Crystal & Symmetry & Case & Theory & Remark & Result \\
\hline
ordered Hf$_{0.25}$Ti$_{0.75}$In$_{0.5}$Al$_{0.5}$ & I4mm, #107 & - & DFT (r2SCAN) & - & V/N 18.1 A^3/atom \\
RhIr$_{2}$Cr(100) & I4/mmm, #139 & t$_{film}$ = 5.7 Å & DFT (r2SCAN) & - & DOS near E$_{F}$ (about ±0.2 eV) 1.082 states/eV per atom; DOS spin polarization near E$_{F}$ 19.69 %; maximum atom-resolved spin moment 3.303 μB \\
Pd$_{2}$NpGe$_{2}$(100) & I4/mmm, #139 & t$_{film}$ = 4.1 Å & HISS & - & DOS near E$_{F}$ (about ±0.2 eV) 0.528 states/eV per atom; DOS spin polarization near E$_{F}$ 7.89 %; maximum atom-resolved spin moment 3.826 μB \\
Ag$_{4}$Mg$_{2}$Sr & - & thin film exposing the (100) face, slab thickness of about 11 Å, surface indexed in the ordered cell & vdW-DF2 & doubtful & DOS near E$_{F}$ (about ±0.2 eV) 0.418 states/eV per atom \\